* bare W(110), full inhibitor layer of butylphosphonic acid (bound by BuPO3H2 → PC4H10O3* + ½ H2), 1.48 nm² cell, 5.4 molecules per nm²: r2SCAN+rVV10 (remark: its electronic state is in doubt; some protons have moved) van der Waals footprint of the molecules as a fraction of the surface area 1, largest opening diameter 0.1 Å, mean molecular height above the surface, measured to the topmost atom 8.8 Å
* a-SiO2 with an OH site density of 4.1 sites/nm², inhibitor layer of butanethiol (bound by BuSH + OH* → C4H9S* + H2O), 1.45 nm² cell, 0.7 molecules per nm²: r2SCAN+rVV10 (remark: one patch of a glass that a learned potential made; the slab has a lower form; this layer may not form) van der Waals footprint of the molecules as a fraction of the surface area 0.24, largest opening diameter 9.1 Å, mean molecular height above the surface, measured to the topmost atom 1.8 Å
* bare (111) face of copper, inhibitor layer of aniline (bound by aniline → C6H6N* + ½ H2), 1.48 nm² cell, 0.7 molecules per nm²: r2SCAN+rVV10 van der Waals footprint of the molecules as a fraction of the surface area 0.25, largest opening diameter 8.0 Å, mean molecular height above the surface, measured to the topmost atom 3.5 Å
* amorphous Al2O3 with 7.2 OH per nm², full inhibitor layer of trimethylamine (bound by NMe3 → NMe3*), 1.11 nm² cell, 0.9 molecules per nm²: r2SCAN+rVV10 (remark: another form might fill its gaps; one patch of a glass that a learned potential made; the slab has a lower form; this layer may not form) van der Waals footprint of the molecules as a fraction of the surface area 0.26, largest opening diameter 8.5 Å, mean molecular height above the surface, measured to the topmost atom 2.6 Å
* a-HfO2 with an OH site density of 6.7 sites/nm², inhibitor layer of (tert-butyl)(dimethylamino)dimethylsilane (bound by SiMe2(tBu)(NMe2) + H* → SiC6H15* + C2H7N), 1.19 nm² cell, 0.8 molecules per nm²: r2SCAN+rVV10 (remark: one patch of a glass that a learned potential made; this layer may not form) van der Waals footprint of the molecules as a fraction of the surface area 0.33, largest opening diameter 8.2 Å, mean molecular height above the surface, measured to the topmost atom 4.9 Å
* bare (110) face of molybdenum, inhibitor layer of benzoic acid (bound by PhCOOH → C7H5O2* + ½ H2), 1.54 nm² cell, 0.7 molecules per nm²: r2SCAN+rVV10 van der Waals footprint of the molecules as a fraction of the surface area 0.29, largest opening diameter 7.4 Å, mean molecular height above the surface, measured to the topmost atom 2.8 Å
* bare (0001) face of ruthenium, inhibitor layer of 1-hexene (bound by BuCHCH2 → C6H11* + ½ H2), 1.57 nm² cell, 0.6 molecules per nm²: r2SCAN+rVV10 van der Waals footprint of the molecules as a fraction of the surface area 0.24, largest opening diameter 8.6 Å, mean molecular height above the surface, measured to the topmost atom 4.4 Å